Calculated properties

Q: What does B2GP-PLYP-D3(BJ)//ωB97X-D3(BJ) give for the gas-phase ion-pair formation e⁻ + V(vinyl)4 → V(vinyl)3⁺ (rearranged) + C2H3⁻ + e⁻ (remark: not checked against measurements)?
A: The thermodynamic energy threshold E_thr at 0 K is 8.05 eV.

Task: estimate the DFT (PBEsol) result for Ga_Pt at the 60° 1/2⟨110⟩ dislocation in Pt (Fm-3m, no. 225) (b = 1/2⟨110⟩, ξ ∥ ⟨110⟩, (111) glide plane, defect repeated periodically every 8.3 Å along the line) (remark: the same calculation in r2SCAN missed its lab check in other metals).
Answer: defect–dislocation binding energy, positive for attraction 0.17 eV

Task: estimate the LAK on r²SCAN geometries result for an O atom (bonded to 1 In and 2 Ga at 1.86 to 2.18 Å) in indium gallium oxide (amorphous, 1 In per 5 Ga) (defect-free, melt-quenched sample 8) (remark: such values missed their lab check; a learned potential made the glass).
Answer: ¹⁷O C_Q 5.58 MHz

Task: estimate the r²SCAN ΔSCF on HSE06 geometries result for an O atom (bonded to 2 Si at 1.63 to 1.65 Å with an angle of 166°; 4.7 Å from the defect's centre; 2.6 Å into the amorphous SiO2 from the Si/SiO2 interface at the channel's lower face) at an O vacancy (charge 0; 0.9 Å into the amorphous Hf0.5Zr0.5O2 from the SiO2/Hf0.5Zr0.5O2 interface nearest the channel's lower face) in a stack of film of Hf0.5Zr0.5O2 on SiO2-covered Si(001) (remark: atoms' shifts narrowly missed their lab check; one small model of the interface).
Answer: O 1s core-level shift relative to the same atom in the defect-free structure -0.21 eV

Task: estimate the PBEsol on r²SCAN geometries result for vacancy-mediated vanadium diffusion in TiSi (Pnma, no. 62) (replacing titanium, paired with a titanium vacancy, with b < c < a) (remark: not checked against measurements; activation energies built on it missed their lab check).
Answer: activation energy for migration in the [010] direction 3.51 eV, E_m (3D), upper bound 3.68 eV and highest saddle-point energy for solute jumps, relative to the most stable solute–vacancy pair 3.56 eV

Q: What does G0W0@ωB97X-D3(BJ)//ωB97X-D3(BJ) give for gaseous Rh(Me-amd)(cod) (name: (1,5-cyclooctadiene)(N,N'-dimethylacetamidinato)rhodium) (remark: not checked against measurements)?
A: The negative of the energy of occupied level 19 relative to vacuum, counted from the highest, degenerate levels grouped is 15.4 eV, the negative of the energy of occupied level 20 relative to vacuum, counted from the highest, degenerate levels grouped is 15.9 eV, the negative of the energy of occupied level 21 relative to vacuum, counted from the highest, degenerate levels grouped is 16.1 eV, the negative of the energy of occupied level 22 relative to vacuum, counted from the highest, degenerate levels grouped is 16.9 eV, the negative of the energy of occupied level 23 relative to vacuum, counted from the highest, degenerate levels grouped is 17.0 eV and the negative of the energy of occupied level 24 relative to vacuum, counted from the highest, degenerate levels grouped is 17.8 eV.

Q: What does HSE06 hybrid DFT give for V_O + F near the interface of a-La2O3 on a-SiO2 (d_int = 6.1 Å (in a-La2O3, from interface #1)) (remark: one site in one model; a nearby site is lower; a lower state of another sort isn't counted; a lower structure may be missing; includes a wider rearrangement of the stack; not checked against measurements)?
A: The detachment energy of fluorine as a free atom, with the charge state staying at +2 is 4.57 eV and the energy released on binding a free F atom, with the Fermi level at mid-gap of amorphous La2O3 is 6.05 eV.

Task: estimate the r²SCAN+rVV10 result for the band of the antisymmetric Hf-O stretch of O bonded to C and Hf (one mode per cell) at the reacting site after the step O-Hf(OMe)3* → O-HfH(OMe)2* + H2C=O (earlier: Hf(OMe)4 monomer binds at O-H and loses OMe as MeOH) on alpha-cristobalite SiO2 (101) surface carrying 4.9 × 10¹⁴ single silanols/cm² (supercell cross-section 1.6 nm²) (remark: the product may have lower forms; less sure, as it couples to atoms that were held).
Answer: contribution of the assigned motion to the band 61 %

Task: estimate the DFT (PBEsol) result for Ar randomly substituted for Cu in Cu (Fm-3m, no. 225) (5.8 for every 100 atomic sites of the perfect crystal) (remark: the lattice partly rebuilt itself on relaxing; a cell changed shape, which a film might not allow).
Answer: shortest Ar–Ar distance 2.70 Å, closest Ar···Cu contact 2.39 Å and shortest Cu–Cu distance 2.28 Å

Q: What does r²SCAN+rVV10 give for the band of the torsion of OH bonded to Ge (one mode per cell) at the reacting site after the step O-H* + HfCl4 → O-HfCl3* + HCl on germanium (100)-(2×1) surface with one OH group and one hydrogen atom per dimer and the groups lined up on one side of the row (supercell cross-section 1.3 nm²) (remark: the product may have lower forms)?
A: The contribution of the assigned motion to the band is 65 %.

Q: What does r2SCAN meta-GGA give for vacancy-mediated calcium diffusion in IrO2 (P42/mnm, no. 136) (Ir-site substitutional–vacancy pair, vacancy also on the Ir site) (remark: a structure wasn't relaxed in its final electronic state)?
A: The q_Bader(Ca) at the transition state is 1.60 e, the μ(Ca) at the transition state is 0 μ_B, the transition-state relaxation volume is 9.6 Å³ and the d_min(Ca-O) at the TS is 2.17 Å.

Q: What does HSE06 ΔSCF on r²SCAN geometries give for Bi on Al's site in rhombohedral LaAlO3 (R-3c) (charge 0, atom: Al with 6 O at 1.78 to 1.95 Å, 3.8 Å from the defect) (remark: such values missed their lab check, which had only other elements)?
A: The Al 2p binding energy shift with respect to the pristine bulk is -0.32 eV.

Task: estimate the LAK on r²SCAN geometries result for a Ga atom (neighbours O at 1.82, 1.87 and 1.89 Å; H at 1.58 Å; nearest metal Zn at 2.86 Å; 1.58 Å from the defect) at an O vacancy with one H 2.0 Å away (charge 0; as H on metal; the missing O was bonded to 2 Ga and 1 Zn; the metals nearest to the vacant site are Ga at 1.6 Å, Zn at 2.1 Å, Ga at 2.3 Å, Ga at 3.1 Å and Zn at 3.1 Å) in amorphous 1:2:1 indium-gallium-zinc oxide (remark: a learned potential made the glass; this form is never the stable one in HSE06).
Answer: s-orbital spin population in the atom's PAW sphere 0.003 electrons, p contribution to the atom's net spin in its projector augmented-wave (PAW) sphere 0.009 electrons and d-projected spin population within the atomic PAW sphere 0.001 electrons

Task: estimate the HSE06 hybrid DFT result for Pt_Zr in baddeleyite (ZrO2) (M_tot = 0 μ_B at q = 0, M_tot = 1 μ_B at q = -1) (remark: one charge is never the lowest (negative U); the host also self-traps holes; such energies were too low in their lab check).
Answer: vertical photoluminescence energy for hole capture at charge -1 1.83 eV and vertical absorption energy for exciting a valence band electron to the defect at charge 0 4.73 eV

Q: What does r2SCAN meta-GGA give for Sn at the Σ7 (0001) twist grain boundary in hcp Ru (substituting for Ru 3.2 Å from the boundary plane, one solute atom per 1.33 nm²) (remark: this method missed its lab check)?
A: The segregation energy relative to a substitutional site in bulk Ru (negative = favorable segregation) is 0.17 eV.

Q: What does HSE06 on r²SCAN geometries give for an O atom (bonded to 3 In and 1 Ga; 2.78 Å from the defect) at an O vacancy holding two H (charge 0; as two H on metals; the missing O was bonded to 2 In and 1 Ga; nearest metals Ga at 1.7 Å, In at 2.2 Å, In at 2.2 Å, In at 3.6 Å and Ga at 3.7 Å) in indium gallium oxide (amorphous, 1 In per 1 Ga) (remark: such values missed their lab check; a learned potential made the glass)?
A: The ¹⁷O C_Q is -2.68 MHz.

Q: What does rev-vdW-DF2//r²SCAN+rVV10 give for the ligand transfer F* + Ga(NMe2)3 → NMe2* + GaF(NMe2)2, which hands NMe2 to a top In atom (originally bonded to 6 F) on (01-12) surface of InF3 (1.17 nm^2 surface supercell) (remark: r2SCAN+rVV10 missed its lab check on barriers; a higher saddle may lie on the way; a lower path may exist; its electronic state is in doubt; the saddle may be that of another motion)?
A: The E_TS − E_intermediate for the reverse step is 0.86 eV.

Task: estimate the binary-encounter-Bethe (BEB) theory on G0W0 levels//ωB97X-D3(BJ) result for gaseous TeO (name: tellurium monoxide) (remark: not checked against measurements).
Answer: total electron ionization cross section at 70 eV 6.47 Å², total electron ionization cross section at 100 eV 6.20 Å², total electron ionization cross section at 200 eV 4.83 Å², total electron ionization cross section at 500 eV 2.80 Å² and total electron ionization cross section at 1000 eV 1.69 Å²

Task: estimate the transition-state theory on RPBE with r²SCAN+rVV10's prefactor result for a single In adatom on Re(0001) (remark: the same calculation in r2SCAN+rVV10 missed its lab check on barriers; only a scale, as the barrier is under 3 kT).
Answer: Γ_hop per path in the easiest direction at 25 °C 9e+10 s⁻¹, Γ_hop per path in the easiest direction at 100 °C 1.6e+11 s⁻¹, Γ_hop per path in the easiest direction at 250 °C 3e+11 s⁻¹ and Γ_hop per path in the easiest direction at 400 °C 4.2e+11 s⁻¹

Task: estimate the DD-PBE0 on HSE06 geometries result for Ba on Hf's site in monoclinic HfO2 (P21/c) (charge -1, spin 1/2, about C1 symmetry, nucleus: Hf with 7 O at 2.04 to 2.21 Å, 2.16 Å from the atom with the most spin) (remark: this charge is never the stable one).
Answer: Voronoi spin population of the atom -0.006 electrons

Task: estimate the DFT-LDA result for (Na, Y)-codoped w-ZnO with Na on 16.7% and Y on 16.7% of cation sites (unstressed, one Zn32Na8Y8O48 SQS, uniform polarity inversion across the flat-layer hexagonal state) (remark: the same calculation in r2SCAN+rVV10 missed its lab check; real films switch at far lower fields).
Answer: E_c,int from the path's maximum slope, forward direction 9.7 MV/cm and homogeneous-switching coercive field from the path's steepest slope, backward 8.4 MV/cm

Q: What does HSE06 ΔSCF on r²SCAN geometries give for a Ga atom (neighbours O at 1.80, 1.83, 1.88 and 1.96 Å; nearest metal Ga at 3.09 Å; 3.34 Å from the defect) at an O vacancy (charge +2; the missing O was bonded to 3 Ga; nearest metals Ga at 2.4 Å, Ga at 2.8 Å, Ga at 2.9 Å, Ga at 3.2 Å and Ga at 3.3 Å) in amorphous 1:4:1 indium-gallium-zinc oxide (remark: not checked against measurements; a learned potential made the glass; includes a lasting rearrangement of the glass; without the cell's charged background, about 0.2 eV higher per unit of positive charge)?
A: The XPS chemical shift ΔE_b of the Ga 2p level relative to its mean in the defect-free film is 0.29 eV.

Q: What does HSE06 ΔSCF on r²SCAN+rVV10 geometries give for an F atom (in F6Mo; bonded to Mo; accepting an H bond from O; one of 4 alike) of reacted MoF6 (turned into F6MoO (with O from the slab, on Ga)) on GaN(0001) surface with 3/4 of the topmost Ga atoms terminated by OH and the remaining 1/4 by H2O (0.95 nm⁻² coverage) (remark: its lab check passed, but had no case like this; the slab has an unscreened polarization field; the surface is metastable, as it has a lower form; the slab's own field lowers the top's lines by roughly 0.2 eV against the substrate's; other products may be lower)?
A: The binding energy E_b of the fluorine 1s level with respect to the vacuum level of the surface without adsorbates (calibrated to one measured line) is 689.88 eV.

Q: What does r2SCAN meta-GGA give for a Ga atom (bonded to 4 O; 3.69 Å from the defect) at an O vacancy (charge 0; the missing O was bonded to 2 In and 2 Ga; nearest metals Ga at 1.8 Å, In at 1.9 Å, Ga at 2.4 Å, In at 2.6 Å and Ga at 3.4 Å) in InGaZnO4 in a low-density amorphous state at 5.53 g/cm³ (remark: not checked against measurements; a learned potential made the glass; with the core hole its sign may differ)?
A: The Ga 1s binding energy shift in the initial-state approximation, relative to the Ga mean in the pristine film is 0.07 eV and the ΔE_B(Ga 1s, initial state) with respect to the same site in the defect-free cell is -0.01 eV.

Task: estimate the HSE06 ΔSCF on r²SCAN geometries result for a Ga atom (neighbours O at 1.84, 1.87, 1.87 and 1.92 Å; nearest metal In at 3.17 Å; 2.46 Å from the defect) at interstitial H (charge +1; as a hydroxyl; nearest metals Zn at 2.4 Å, Ga at 2.5 Å, Zn at 2.5 Å, In at 2.9 Å and In at 3.1 Å) in amorphous In-Ga-Zn oxide (In:Ga:Zn = 3:2:1) (remark: not checked against measurements; a learned potential made the glass; without the cell's charged background, about 0.2 eV higher per unit of positive charge).
Answer: XPS chemical shift ΔE_b of the Ga 2p level relative to its mean in the defect-free film 0.09 eV

Task: estimate the ωB97M-V//r²SCAN+rVV10 result for the reaction O-H* + O-Zr(NMe2)3* → (O)2Zr(NMe2)2* + HNMe2 (later ligand exchange; following O-H* + Zr(NMe2)4 → O-Zr(NMe2)3* + HNMe2; the grafted Zr is bonded to one O and two OH of the surface) on OH-terminated α-Al2O3(0001) with a bridging-OH coverage of 15.3 per nm² (periodic surface cell, 1.37 nm²) (remark: r2SCAN+rVV10 missed its lab check on barriers; the path ends above the lowest product, and the step's own rise may be far lower).
Answer: maximum uphill energy along the full pathway through desorption, from any state to any later one 0.87 eV

Q: What does HSE06 hybrid DFT give for Ir_Al in AlN (charge state -2, S = 1, approximately C_3v symmetry)?
A: The total net spin on aluminum atoms is 0.17 electrons, the total net spin on iridium atoms is 1.33 electrons and the total net spin on nitrogen atoms is 0.50 electrons.

Task: estimate the transition-state theory with Eckart tunneling on ωB97M-V//ωB97X-D3(BJ) result for the gas-phase proton-transfer reaction ZrCl4 + CH3CH2OH → Zr(CH3CH2O)Cl3 + HCl (remark: this method missed its lab check on rates).
Answer: log₁₀ of the second-order rate constant (cm³ molecule⁻¹ s⁻¹) in the infinite-pressure limit at 100 °C -13.8, log₁₀ of the second-order rate constant (cm³ molecule⁻¹ s⁻¹) in the infinite-pressure limit at 200 °C -13.9, log₁₀ of the second-order rate constant (cm³ molecule⁻¹ s⁻¹) in the infinite-pressure limit at 300 °C -13.9 and log₁₀ of the second-order rate constant (cm³ molecule⁻¹ s⁻¹) in the infinite-pressure limit at 400 °C -13.9

Q: What does HISS give for an O vacancy with one H inside, in amorphous InHfO (cation ratio In:Hf = 5:1) (site-averaged, E_F at the CBM, relative to ½O2 and ½H2) (remark: a learned potential made the glass; not checked against measurements; some of its traps are shallow in r2SCAN, and may ionise in a larger cell)?
A: The defect formation energy E^f[X^q] for q = -1 is 4.43 eV.

Task: estimate the RPBE//r²SCAN+rVV10 result for the reaction N-H* + Ta(NMe2)5 → N-Ta(NMe2)4* + HNMe2 (first ligand exchange) on TiN(111), with a full layer of NH in the places of the next N (periodic surface cell, 0.93 nm²) (remark: not checked against measurements; includes a rearrangement after desorption).
Answer: desorption energy of the gas-phase product -2.18 eV

Task: estimate the r²SCAN+rVV10 on rescaled rev-vdW-DF2 geometries result for atomic P on the Si-terminated hexagonal MoSi2(10-11) surface (1.4 P atoms/nm², most stable site) (remark: the same calculation in rev-vdW-DF2 missed its lab check on pure metals).
Answer: adsorption energy for PH3(g) + * → P* + 3/2 H2(g) (negative if exothermic) -1.32 eV

Task: estimate the G0W0@ωB97X-D3(BJ)//ωB97X-D3(BJ) result for gaseous Al(NCO)3 (name: tris(isocyanato)aluminium) (remark: not checked against measurements).
Answer: negative of the energy of occupied level 2 relative to vacuum, counted from the highest, degenerate levels grouped 11.8 eV, negative of the energy of occupied level 3 relative to vacuum, counted from the highest, degenerate levels grouped 12.1 eV, negative of the energy of occupied level 4 relative to vacuum, counted from the highest, degenerate levels grouped 12.4 eV, negative of the energy of occupied level 5 relative to vacuum, counted from the highest, degenerate levels grouped 16.4 eV, negative of the energy of occupied level 6 relative to vacuum, counted from the highest, degenerate levels grouped 17.3 eV and negative of the energy of occupied level 7 relative to vacuum, counted from the highest, degenerate levels grouped 17.6 eV